Computed values

We ran PBEsol on yttrium monosilicide (P2_1/m) (remark: doubtful: it relaxed to a cell whose proportions differ from the given one's by over 8%) and found that its cell volume per atom is 21.1 Å³/atom.

We ran PET-OMAD-S (machine-learned potential) on aluminum orthoniobate (Pnc2) and found that its bulk elastic modulus is 197 GPa.

We ran BLYP on wurtzite magnesium telluride (P6_3mc) and found that its lowest q = 0 optical phonon frequency ν_opt (minus sign if imaginary) is 51.60 cm⁻¹.

When In4N3As (Pm) is calculated with PBEsol (remark: without LO-TO splitting), the top zone-centre optical mode is 528 cm⁻¹.

When Al4AuPt5Ca2 (Cmmm) is calculated with HSE06, the cell volume per atom is 17.9 Å³/atom.

When InCuSr2O3S (P4/nmm) is calculated with HSE06, the cell volume per atom is 16.3 Å³/atom.

We ran r2SCAN+D3(BJ) on In2BiSbTe6 (Pm) (+3% biaxial strain in the (001) plane, other dimensions held) (remark: without LO-TO splitting) and found that its top zone-centre optical mode is 152 cm⁻¹.

We ran MACE-MPA-0 (machine-learned potential) on Ti3PtN (Pmmm) and found that its cell volume per atom is 13.8 Å³/atom.

We ran HSE06 on Al6Fe3Ti2Hf (Imm2) and found that its heat of formation is -0.04 eV atom⁻¹.

We ran PBEsol on CuSrBa (I4mm) and found that its elastic stiffness constant C13 is 8.88 GPa, its elastic stiffness constant C33 is 33.90 GPa, its elastic stiffness constant C44 is 9.41 GPa, its orientationally averaged unscreened plasma frequency is 3.420 eV, its free-carrier plasma energy in the ab plane is 3.482 eV and its Drude plasma energy ħω_p along the c axis is 3.293 eV.

When Lu2InGaN4 (Amm2) is calculated with r2SCAN+D3(BJ)-ATM (remark: without LO-TO splitting), the top zone-centre optical mode is 622 cm⁻¹.

We ran r2SCAN+D3(BJ) on HgZn2AsI3 (Pm) (remark: doubtful: it includes the strain energy of another functional's geometry) and found that its heat of formation is -0.57 eV atom⁻¹.